First-principles data

At the HSE06 on r2SCAN geometries level, a Ga atom (neighbours O at 1.82, 1.84, 1.86 and 1.86 Å; nearest metal In at 2.95 Å; 3.3 Å from the defect) at an O vacancy holding one H (charge 0; as H on metal; the missing O was bonded to 2 In and 1 Ga; nearest metals Ga at 1.6 Å, In at 2.3 Å, In at 3.2 Å, Ga at 3.3 Å and In at 3.6 Å) in amorphous InGaZnO4 of low density (4.75 g/cm³) (remark: a learned potential made the glass; this form is never the stable one in HSE06) shows a spin-up minus spin-down s-electron count in the atomic PAW sphere of 0.004 electrons, an α minus β p-electron population in the atom's PAW sphere of 0.007 electrons and a l = 2 spin population in the atom's PAW augmentation sphere of 0.002 electrons.
At the HSE06-D3//r2SCAN+rVV10 level, Al(NEt2)3 adsorbed on α-cristobalite SiO2(101) with 4.9 single silanols per nm² (coverage 0.61 per nm², reacted: AlC12H31N3 (with H from the surface, on O)) (remark: the same calculation in r2SCAN+rVV10 missed its lab check; counts from the monomer, though the vapour can be largely dimers; other products may be lower) shows an E_ads for reactive adsorption from the gas phase (negative if exothermic) of -3.30 eV.
At the transition-state theory on HSE06-D3(BJ)//r2SCAN+rVV10 level, dichlorobis(cyclopentadienyl)hafnium adsorbed on a full inhibitor layer of bis(dimethylamino)dimethylsilane (bound by SiMe2(NMe2)2 + H* → SiC4H12N* + C2H7N; 1.7 per nm²), less one molecule per cell, on a-HfO2 with an OH site density of 6.7 sites/nm² (1.19 nm² cell) (remark: not checked against measurements; one patch of a glass that a learned potential made; with estimated vibrations) shows an Arrhenius E_des for intact molecular desorption at 250 °C of 1.50 eV, a log10 k_des (k_des in s⁻¹) for desorption of the intact molecule at 150 °C of -0.2, a log10 k_des (k_des in s⁻¹) for desorption of the intact molecule at 250 °C of 3.2 and a log10 k_des (k_des in s⁻¹) for desorption of the intact molecule at 350 °C of 5.5.
At the PBEsol on HSE06 geometries level, a Ge–Zn defect pair (Ge(Si)–Zn(Si)) in silicon-I (charge +1, spin 3/2, about C3v symmetry) (remark: the ground state is unsure; probably depends on the cell's size; sensitive to the k-mesh) shows a total spin-up minus spin-down population of the Ge atoms of 0.18 electrons, a total spin-up minus spin-down population of the Si atoms of 2.58 electrons and a total spin-up minus spin-down population of the Zn atoms of 0.24 electrons.
According to RPBE//r2SCAN+rVV10, the reaction Ru(CO)3* → Ru(CO)3(g) at the added Ru atom (originally bonded to 3 Ru) on Ru(0001) with a single adatom (1.57 nm² cell) (remark: not checked against measurements; a state may be metastable; its electronic state is in doubt) has an energy required for desorption of the etch product of 2.41 eV.